Simulation summary

HSE06@PBE predicts that Zn₄S₂SeTe [P3m1] (-1% uniaxial strain along [0001]) has a calculated band gap Eg of 1.18 eV. PBEsol gives intermetallic MnFePdNi [P2/m] (remark: not the ground state) a calculated band gap Eg of 0.00 eV. LDA gives Rb2SnH5F [I4mm] (+2.25% uniaxial strain along [100], other dimensions held) a calculated band gap Eg of 1.47 eV. LAK predicts that intermetallic MgVRh₂ [Fm-3m] has a calculated band gap Eg of 0.00 eV. HSE06 predicts that MnS₆F₂ [C2/m] (spins alternating (001) planes) has a calculated band gap Eg of 2.49 eV. r2SCAN gives intermetallic Ti₂Fe₃Al [P4/mmm] (on the lattice of V2Fe3Al) a calculated band gap Eg of 0.00 eV. TM predicts that intermetallic Nb₂RuCo₃ [R-3m] has a calculated band gap Eg of 0.00 eV. r2SCAN gives intermetallic Cu₃Al₅ [C2/m] (at 8 GPa) a calculated band gap Eg of 0.00 eV. B3LYP gives Mg₂Sb₂O₇ [C2/m] a calculated band gap Eg of 4.14 eV. PBEsol gives inverse Heusler Mn₂CoGe (+3.6% uniaxial strain along [110]) (remark: doubtful) a calculated band gap Eg of 0.00 eV. optB88-vdW gives intermetallic Ti₂TaCu₆ [P6/mmm] a calculated band gap Eg of 0.00 eV. PBEsol gives intermetallic Sc₈Ru₂ZnCd [I4/mmm] a calculated band gap Eg of 0.00 eV.